formula; symmetry; functional; remark; energy of formation [eV/atom]
MgK2ZnH2F4; I4/mmm; RPA@r2SCAN; -; -2.23
Pb3CdS4; Pmmm; HSE06; -; -0.56
antimonyl bromide; P4/nmm; SevenNet-0+D3(BJ) (machine-learned potential); -; -1.22
CdBe2Zn2Se5; R3m; HSE06; -; -0.80
Ta4ZrTi3Si4; C2/m; PBEsol; doubtful: it relaxed to a cell whose proportions differ from the given one's by over 8%; -0.56
Sn2GePb5; R3m; r2SCAN; -; 0.18
LiGaSTe; Cc; PET-OMAD-S+D3(BJ) (machine-learned potential); -; -0.82
hexagonal YPdAl; -; PET-OMAD-S (machine-learned potential); -; -0.88
Y3ZrO; Pm-3m; HSE06; doubtful: it includes the strain energy of another functional's geometry; -1.08
K2PbSb2; Ibam; PET-MAD-S 1.6 (machine-learned potential); -; -0.39
InY2AlN4; I-4; WC; -; -1.26
AgZn2GaSe4; I-42m; optB88-vdW; doubtful: it includes the strain energy of another functional's geometry; -0.56